## titanium tetrafluoride (TiF₄) [I4/mmm]
optB86b-vdW results
net magnetic moment: 0.00 μB per atom

## CuAgB₂Se₄ [P222₁]
r2SCAN results
lattice thermal conductivity in its best direction at 300 K by the Boltzmann equation in r2SCAN: 1.46 W/(m K)

## Nb₂Hf₂C₃ [C2/m]
r2SCAN results
volume: 13.4 Å³ per atom

## Rh₃ScO₆ [R3], temperature: 300, grain: 2
r2SCAN results
lattice thermal conductivity along c at 300 K by the Boltzmann equation in r2SCAN: 30.02 W/(m K)

## MoPb₃O₆ [C2/c], gap: G0W0, wavelength: 193, period: 100, width: 30, height: 150
r2SCAN with the gap of G0W0@r2SCAN, with independent particles results
film's refractive index n at 193 nm: 2.30
film's extinction coefficient k at 193 nm: 1.32

## silver orthovanadate (Ag₃VO₄) [C2/c]
r2SCAN+U results
density: 6.29 g/cm³
energy above competing phases: -47 meV/atom

## Pb₆S₅ [C2/m]
r2SCAN+rVV10 results
formation energy: -0.51 eV per atom

## KSnN [P63mc], temperature: 300
Boltzmann equation in PET-MAD, on a structure that the potential relaxed and DFT didn't results
mean lattice thermal conductivity at 300 K by the Boltzmann equation in a learned potential: 13.35 W/(m K)
lattice thermal conductivity in its best direction at 300 K by the Boltzmann equation in a learned potential: 18.55 W/(m K)
lattice thermal conductivity in its worst direction at 300 K by the Boltzmann equation in a learned potential: 2.95 W/(m K)
ratio of the best direction's lattice thermal conductivity to the worst's at 300 K by the Boltzmann equation in a learned potential: 6.28
mean lattice thermal conductivity with one isotope of each element at 300 K by the Boltzmann equation in a learned potential: 14.78 W/(m K)
mean width of the phonons, as a share of their frequency, at 300 K by the Boltzmann equation in a learned potential: 0.80 %

## Sn₂Ba₃O₅S₂ [I4/mmm]
r2SCAN+rVV10 results
shear modulus: 53 GPa
Young's modulus: 133 GPa

## SnLaNa [F4̄3m]
r2SCAN results
density: 4.37 g/cm³
energy above competing phases: 137 meV/atom
cohesive energy: 3.29 eV/atom

## B₇O₃N₅(101̄4) [R3m]
r2SCAN results
surface energy: 1.54 J/m²

## zinc tellurite (ZnTeO₃) [Pnma]
r2SCAN results
net magnetic moment: 0.00 μB per atom